rhombohedral PbMgO3 [R3c] by r2SCAN => formation enthalpy -1.79 eV per atom
Ba2ZnH2O2 [I4/mmm] by HSE06 => cell volume per atom 16.8 Å³/atom
MoIr2 [Pnma] by r2SCAN => density ρ 18.30 g/cm^3, energy above the convex hull of competing phases -8 meV/atom, E_coh 6.99 eV per atom, density of states at the Fermi level 0.39 per eV per atom
cubic Ca6Ni8Cu8Si7H [Fm-3m] by r2SCAN => density ρ 5.69 g/cm^3, E_coh 4.27 eV per atom, density of states at the Fermi level 0.371 per eV per atom
monoclinic CsSbSe2 [C2/m], nonmagnetic calculation by r2SCAN => formation enthalpy -0.80 eV per atom
Ti4IrB3C2 [P-3m1] by r2SCAN => density ρ 7.18 g/cm^3, energy above the convex hull of competing phases 70 meV/atom, E_coh 6.92 eV per atom, density of states at the Fermi level 0.25 per eV per atom
rhombohedral GeSb2S4 [R-3m] by HSE06 => computed band gap E_g 0.79 eV
CaTiAl4 [P4/nmm], interstitial H by r2SCAN => binding energy of a single interstitial H atom 0.87 eV, volume change on inserting one H atom -8.8 Å³, change in total cell magnetisation on addition of one hydrogen atom 0.00 Bohr magnetons
triclinic KLa2CuMo4O16 [P1] by r2SCAN => formation enthalpy -2.47 eV per atom
trigonal MgGaS2Cl [P-3m1], nonmagnetic calculation by r2SCAN+rVV10 => formation enthalpy -1.42 eV per atom
trigonal Nd2SmPa3O12 [P-3m1] by r2SCAN => density ρ 8.94 g/cm^3, energy above the convex hull of competing phases 0 meV/atom
orthorhombic ZrCl4 [P21212] by HSE06 => computed lowest direct bandgap 4.49 eV
cubic Ni6TeO8 [Fm-3m] by r2SCAN+U => cell volume per atom 10.3 Å³/atom
monoclinic Ti2Ir2PtZn (11-2) surface [C2/m] by r2SCAN => surface energy σ 1.95 J/m2
triclinic Ti4N5 (-311) surface [P-1] by r2SCAN => work function φ 3.81 eV
Cu2MgSiTe4 [Pmn21] by r2SCAN+rVV10 => bulk modulus 35 GPa